DFT results

oxidation of the Si-Si bond in the SiGe cluster model SiH2(OH)-Si(GeH3)3 by aqueous H2O2, 1 M etchant, +3 explicit H2O, multi-step oxidation; PBE0-D3(BJ)/SMD//B3LYP-D4 (remark: this method missed its lab check); reactant-complex free energy at 25 °C, referenced to the free reactants 17.4 kJ/mol; relative free energy ΔG of the adduct IM1 at 25 °C (separated reactants taken as zero) 79.0 kJ/mol; Gibbs free energy of the second intermediate (adduct) relative to the separated reactants at 25 °C 44.4 kJ/mol; Gibbs energy of the third transition state relative to the separated reactants (Si-O forms, Si-Si breaks, O-O breaks and 2 H transfers, 25 °C) 84.9 kJ/mol; free energy of the product complex with respect to the isolated reactants at 25 °C -461.2 kJ/mol
H3O⁺-assisted hydrolytic Si–C bond rupture in aqueous medium (SiF3-CH2SiH3 cluster for SiC or SiCO), 3 additional explicit H₂O, etchant at 1 mol L⁻¹, associative reaction path; LC-ωPBE-D3(BJ)/SMD//B3LYP-D4 (remark: this method missed its lab check; probably too high, as the hydronium must stay beside the bond); reactant-complex free energy at 25 °C, referenced to the free reactants 39.5 kJ/mol; relative Gibbs energy of the intermediate adduct (25 °C, separated reactants taken as zero) 66.8 kJ/mol; Gibbs energy of the second transition state relative to the separated reactants (Si-O forms, Si-C breaks and 3 H transfers, 25 °C) 180.9 kJ/mol; free energy of the product complex with respect to the isolated reactants at 25 °C -17.3 kJ/mol
neutral aqueous hydrolysis of Si(OSiH3)2F–OSiH3 (a cluster mimicking SiO2) at the Si–O bond, associative route in pure H₂O, 3 explicit waters in addition to the reactants; PBE0-D3(BJ)/SMD//B3LYP-D4 (remark: this method missed its lab check); reactant-complex free energy at 25 °C, referenced to the free reactants 23.2 kJ/mol; first transition-state free energy referenced to the reactants at infinite separation (silicon–oxygen bond formation, 25 °C) 51.5 kJ/mol; relative free energy ΔG of the adduct IM1 at 25 °C (separated reactants taken as zero) 42.2 kJ/mol; Gibbs free energy of TS2 (2 H transfers) relative to the separated reactants at 25 °C 62.0 kJ/mol; Gibbs free energy of the second intermediate (adduct) relative to the separated reactants at 25 °C 59.0 kJ/mol; Int3 adduct free energy vs. free reactants (25 °C) 52.6 kJ/mol
the aqueous cleavage of the B-O bond of B(OH)2-OSi(OH)3 (a cluster model of borosilicate glass) by water (helped by ethylenediamine), 3 further explicit waters, etchant at 1 mol/L, associative path; ωB97M-V/C-PCM//B3LYP-D4 (remark: this method missed its lab check); reactant-complex free energy at 25 °C, referenced to the free reactants 2.0 kJ/mol; first transition-state free energy referenced to the reactants at infinite separation (boron–oxygen bond formation, 25 °C) 36.3 kJ/mol; relative free energy ΔG of the adduct IM1 at 25 °C (separated reactants taken as zero) 36.8 kJ/mol; Gibbs free energy of the second intermediate (adduct) relative to the separated reactants at 25 °C -17.8 kJ/mol; Gibbs free energy change from the isolated reactants to transition state 3 (boron–oxygen bond scission) at 25 °C 32.2 kJ/mol; free energy of the product complex with respect to the isolated reactants at 25 °C -2.3 kJ/mol
aqueous cleavage of the Si-O bond of Si(CH2SiH3)(OH)2-OSiH3 (a cluster model of a low-k film or a silane's monolayer) by water, associative route in pure H₂O, 3 explicit waters in addition to the reactants; LC-ωPBE-D3(BJ)/SMD//B3LYP-D4 (remark: this method missed its lab check); reactant-complex free energy at 25 °C, referenced to the free reactants 14.3 kJ/mol; relative Gibbs energy of the intermediate adduct (25 °C, separated reactants taken as zero) 102.1 kJ/mol; free energy of the product complex with respect to the isolated reactants at 25 °C 29.5 kJ/mol
F⁻-induced Si–C bond scission in the SiCN model cluster Si(NH2)3-CH2SiH3 in water, 3 additional explicit H₂O, etchant at 1 mol L⁻¹, associative reaction path; LC-ωPBE-D3(BJ)/SMD//B3LYP-D4 (remark: this method missed its lab check); reactant-complex free energy at 25 °C, referenced to the free reactants 30.2 kJ/mol; first transition-state free energy referenced to the reactants at infinite separation (silicon–fluorine bond formation, 25 °C) 79.5 kJ/mol; relative Gibbs energy of the intermediate adduct (25 °C, separated reactants taken as zero) 68.2 kJ/mol; Gibbs free energy change ΔG on going from the separated reactants to the second TS (Si–C scission and hydrogen transfer) at 25 °C 162.6 kJ/mol; free energy of the product complex with respect to the isolated reactants at 25 °C -32.9 kJ/mol
the aqueous cleavage of the In-O bond of InF2(H2O)-OIn(OH)2(H2O) (a cluster model of In2O3) by water, 3 further explicit waters, in pure water, hydrolysis; LC-ωPBE-D3(BJ)/SMD//B3LYP-D4 (remark: this method missed its lab check; includes the metal's uptake of water; the metal may hold too few waters; forms with a further bridge, which can be much lower, were left out); reactant-complex free energy at 25 °C, referenced to the free reactants -51.1 kJ/mol; ΔG‡ (In–O cleavage, 25 °C, vs. separated reactants) -2.7 kJ/mol; free energy of the product complex with respect to the isolated reactants at 25 °C -30.0 kJ/mol
Y–O bond cleavage in YCl2(H2O)-OY(OH)2(H2O) (a cluster model of Y2O3) by HF2⁻ in aqueous solution, extra explicit waters: 3, etchant: 1 M, path: new group binds to the metal first; ωB97M-V/C-PCM//B3LYP-D4 (remark: this method missed its lab check; includes the metal's uptake of water; the metal may hold too few waters; forms with a further bridge, which can be much lower, were left out); reactant-complex free energy at 25 °C, referenced to the free reactants -159.9 kJ/mol; first transition-state free energy referenced to the reactants at infinite separation (yttrium–fluorine bond formation, 25 °C) -148.4 kJ/mol; ΔG(INT1) at 25 °C relative to separated reactants (scissile bond intact, incoming non-water ligand coordinated to the metal) -224.6 kJ/mol; free energy of the second transition state (formation of the Y–F bond) relative to the isolated reactants at 25 °C -165.5 kJ/mol; G(INT2) − G(separated reactants) at 25 °C (bond intact, new non-aqua ligand on the metal) -251.9 kJ/mol; free energy at 25 °C of the third activated complex (2 hydrogen transfers) with the separated reactants taken as zero -200.9 kJ/mol
aqueous Si–C bond cleavage by H2O, assisted by NH3, in the low-k organosilicate model cluster SiF3-CH3, 3 additional explicit H₂O, etchant at 1 mol L⁻¹, associative reaction path; PBE0-D3(BJ)/SMD//B3LYP-D4 (remark: this method missed its lab check); reactant-complex free energy at 25 °C, referenced to the free reactants 31.2 kJ/mol; G(TS1) − G(separated reactants) for Si–O bond formation with H transfer at 25 °C 39.0 kJ/mol; relative Gibbs energy of the intermediate adduct (25 °C, separated reactants taken as zero) -9.1 kJ/mol; Gibbs energy of the second transition state relative to the separated reactants (Si-O forms, Si-C breaks and H transfer, 25 °C) 131.2 kJ/mol; free energy of the product complex with respect to the isolated reactants at 25 °C -105.7 kJ/mol
aqueous cleavage of the Si-F bond of Si(OSiH3)2(OH)-F (a cluster model of fluorinated SiO2) by acid hydrolysis with H3O⁺, 3 additional explicit H₂O, etchant at 1 mol L⁻¹, associative reaction path; r2SCAN-D4/SMD//B3LYP-D4 (remark: this method missed its lab check; probably too high, as the hydronium must stay beside the bond); reactant-complex free energy at 25 °C, referenced to the free reactants 31.4 kJ/mol; first transition-state free energy referenced to the reactants at infinite separation (silicon–oxygen bond formation, 25 °C) 65.6 kJ/mol; relative Gibbs energy of the intermediate adduct (25 °C, separated reactants taken as zero) 60.5 kJ/mol; free-energy change from the separated reactants to the second transition state (Si–F bond scission accompanied by hydrogen transfer) at 25 °C 86.6 kJ/mol; free energy of the product complex with respect to the isolated reactants at 25 °C 57.6 kJ/mol
Si-O scission by OH⁻ (aqueous, HSQ cluster model SiH2(OSiH3)-OSiH3), 3 additional explicit H₂O, etchant at 1 mol L⁻¹, associative reaction path; LC-ωPBE-D3(BJ)/SMD//B3LYP-D4 (remark: this method missed its lab check); reactant-complex free energy at 25 °C, referenced to the free reactants 40.7 kJ/mol; G(TS1) − G(separated reactants) for Si–O bond formation with H transfer at 25 °C 43.7 kJ/mol; relative Gibbs energy of the intermediate adduct (25 °C, separated reactants taken as zero) 6.5 kJ/mol; ΔG_TS2 relative to the free reactants (Si-O breaking, T = 25 °C) 24.5 kJ/mol; free energy of the product complex with respect to the isolated reactants at 25 °C -4.7 kJ/mol
the aqueous cleavage of the Si-Si bond of SiH2(OH)-SiH2CH3 (a cluster model of carbon-doped silicon) by HF, 3 further explicit waters, etchant at 1 mol/L, associative path; ωB97M-V/C-PCM//B3LYP-D4 (remark: this method missed its lab check); reactant-complex free energy at 25 °C, referenced to the free reactants 23.0 kJ/mol; relative Gibbs energy of the intermediate adduct (25 °C, separated reactants taken as zero) 71.6 kJ/mol; ΔG(TS2) vs. separated reactants (Si-Si breaks, H transfer, 25 °C) 112.0 kJ/mol; free energy of the product complex with respect to the isolated reactants at 25 °C -107.5 kJ/mol